Simulation summary

We ran RPBE on CH2 adsorbed on Ru(0001), with a full layer of H in fcc hollows (coverage 0.99 per nm², intact) (remark: a bond of the surface opens) and found that its shortest C-H bond length between adsorbate and surface is 1.11 Å.